DFT results

| crystal | space group | case | method | remark | equilibrium activation energy of diffusion by Os vacancies, from its most stable site (Os-rich) [eV] | equilibrium activation energy of diffusion by Al vacancies, from its most stable site (Os-rich) [eV] | equilibrium activation energy of diffusion by Os vacancies, from its most stable site (Al-rich) [eV] | equilibrium activation energy of diffusion by Al vacancies, from its most stable site (Al-rich) [eV] |
|---|---|---|---|---|---|---|---|---|
| Os-Al compound OsAl | No. 221 | Cu dissolved, chemical potentials bounded by the elemental phases or spontaneous vacancy formation, competing compounds not considered | r²SCAN | this method missed its lab check; this route is in doubt | 4.28 | 6.65 | 3.39 | 9.30 |